Al2STe2 (Imm2) by DFT-LDA → direction-averaged hole mass mh (harmonic mean) 0.579 m0
RbZnP (P4/nmm) by r2SCAN meta-GGA (remark: doubtful) → direction-averaged hole mass mh (harmonic mean) 0.504 m0